DFT results

DFT-PBEsol run on Ni3 Ta1 (space group Pmmn) (remark: doubtful: it includes the strain energy of another functional's geometry) finished: formation enthalpy = -0.37 eV atom⁻¹
MACE-MPA-0 (machine-learned potential) run on RbKHgO2 (space group Cmcm) finished: formation enthalpy = -1.15 eV atom⁻¹
PET-OMat-S (machine-learned potential) run on Bi1 Na1 S2 (space group R3̄m) finished: formation enthalpy = -0.75 eV atom⁻¹
DFT (LDA) run on Mo1 S1 Se1 (space group P3̄m1) (remark: doubtful: it includes the strain energy of another functional's geometry) finished: formation enthalpy = -0.89 eV atom⁻¹
PBE+D3 run on LiZn (space group Pm-3m) (remark: doubtful: it includes the strain energy of another functional's geometry) finished: formation enthalpy = -0.20 eV atom⁻¹
DFT-PBEsol run on Cd1 Si3 Sr1 (space group I4mm) finished: formation enthalpy = -0.19 eV atom⁻¹
PBE+D3 run on CdHgSeTe (space group R3m) (remark: doubtful: it includes the strain energy of another functional's geometry) finished: formation enthalpy = -0.28 eV atom⁻¹
DFT-PBEsol run on B4 In2 N3 P3 (space group Cm) finished: formation enthalpy = -0.13 eV atom⁻¹
DFT (LDA) run on ordered InSe₀.₅S₀.₅ (space group P6₃mc) (remark: doubtful: it includes the strain energy of another functional's geometry) finished: formation enthalpy = -0.55 eV atom⁻¹
DFT-r2SCAN run on Mo1 Nb1 S4 (space group Cm) (remark: doubtful: it includes the strain energy of another functional's geometry) finished: formation enthalpy = -1.10 eV atom⁻¹
DFT-PBE run on ZrTiTe3Se, sheet finished: formation enthalpy = -0.88 eV atom⁻¹
DFT-r2SCAN run on Nb1 O4 V1 (space group Imm2) (remark: doubtful: it includes the strain energy of another functional's geometry) finished: formation enthalpy = -2.69 eV atom⁻¹
PBE+D3(BJ) run on Ag2InAlSe4 (space group I-4) (remark: doubtful: it includes the strain energy of another functional's geometry) finished: formation enthalpy = -0.45 eV atom⁻¹
optB88-vdW run on PtBiTe (space group P213) (remark: doubtful: it includes the strain energy of another functional's geometry) finished: formation enthalpy = -0.29 eV atom⁻¹
DFT (LDA) run on Bi1 Li2 Nb1 O6 (space group R3̄) (remark: doubtful: it includes the strain energy of another functional's geometry) finished: formation enthalpy = -2.17 eV atom⁻¹
DFT-PBEsol run on WC-type TaN finished: formation enthalpy = -1.38 eV atom⁻¹ [experiment: TaN (phase not stated): formation enthalpy = -58.2 kcal/mol, or -1.26 eV/atom (298 K)]
PBE+D3(BJ) run on Al1 Se2 Te2 V1 (space group Pm) finished: formation enthalpy = -0.45 eV atom⁻¹
DFT-PBE run on Al3 Ga4 Zn1 (space group Cm) finished: formation enthalpy = 0.06 eV atom⁻¹
DFT-r2SCAN run on Ag1 Cu1 I2 (space group P3m1) finished: formation enthalpy = -0.35 eV atom⁻¹
MACE-MPA-0+D3(BJ) (machine-learned potential) run on Sn3GeSe8 (space group P2/m), sheet, 1 layer finished: formation enthalpy = -0.25 eV atom⁻¹
SevenNet-l3i5 (machine-learned potential) run on Mg1 O5 Sn2 (space group Cmcm) finished: formation enthalpy = -1.88 eV atom⁻¹
DFT (LDA) run on SrSc2HfGe2 (space group I4mm) (remark: doubtful: it includes the strain energy of another functional's geometry) finished: formation enthalpy = -0.43 eV atom⁻¹
rSCAN run on Cd4 Hg1 Te6 Zn1 (space group Pm) (remark: doubtful: it includes the strain energy of another functional's geometry) finished: formation enthalpy = -0.49 eV atom⁻¹
RPBE run on Pb2ZrTiO6 (space group Pmm2) (remark: doubtful: it includes the strain energy of another functional's geometry) finished: formation enthalpy = -2.23 eV atom⁻¹
SevenNet-0 (machine-learned potential) run on Ba1 Hf1 O6 Sr1 Ti1 (space group Pmmm) finished: formation enthalpy = -3.27 eV atom⁻¹
PBE+D3(BJ) run on Al4 As2 In1 P3 (space group Cm) (remark: doubtful: it includes the strain energy of another functional's geometry) finished: formation enthalpy = -0.43 eV atom⁻¹
DFT-r2SCAN run on Co1 Ir1 Ni1 Ru1 Si8 (space group Pmm2) finished: formation enthalpy = -0.40 eV atom⁻¹
SevenNet-l3i5 (machine-learned potential) run on ordered Sn₀.₂₅Si₀.₇₅O₂ (space group P2) finished: formation enthalpy = -2.22 eV atom⁻¹
DFT (LDA) run on B1 SiC finished: formation enthalpy = 0.42 eV atom⁻¹ [experiment: SiC (phase not stated): formation enthalpy = -65.3 kJ/mol (298 K, marked uncertain)]
revPBE run on Co1 Mn1 Si1 (space group Pnma) (remark: doubtful: it includes the strain energy of another functional's geometry) finished: formation enthalpy = -0.33 eV atom⁻¹
revTPSS run on La3 O6 Y1 (space group R3̄) (remark: doubtful: it includes the strain energy of another functional's geometry) finished: formation enthalpy = -3.47 eV atom⁻¹
DFT-PBE run on InGa3Al2P6 (space group P1) finished: formation enthalpy = -0.46 eV atom⁻¹